First-principles data

Calculations on the reaction MoOCl3* → MoOCl2* + Cl* on Mo(110) precovered with 14.3 Al per nm² (1.12 nm² cell) with harmonic transition-state theory on rev-vdW-DF2 (remark: this method missed its lab check on clean surfaces' barriers; may be too fast, as any rise to the separated fragments isn't counted) yield a log10 of the reaction probability per collision from the gas (300 °C) of 0.0.
Calculations on the reaction Ir(MeCp)(cod)* → Ir(cyclo[CCH2CH2CHCHCH2CH2CH])(MeCp)* + H* on Ir(111) precovered with 5.0 O per nm² (1.61 nm² cell, cod: 1,5-cyclooctadiene) with harmonic transition-state theory on rev-vdW-DF2 (remark: this method missed its lab check on clean surfaces' barriers; any barrier to entering the layer is left out) yield a log10 of the reaction probability per collision from the gas (300 °C, if the layer doesn't block it) of 0.0.
Calculations on the reaction chd* → cyclo[CH2CHCHCHCHCH]* + H* on Ru(0001) precovered with 11.8 H per nm² (1.02 nm² cell, chd: 1,3-cyclohexadiene) with harmonic transition-state theory on r2SCAN+rVV10//rev-vdW-DF2 (remark: the same calculation in rev-vdW-DF2 missed its lab check on clean surfaces' barriers; any barrier to entering the layer is left out; may be too fast, as any rise to the separated fragments isn't counted) yield a log10 of the reaction probability per collision from the gas (300 °C, if the layer doesn't block it) of 0.0.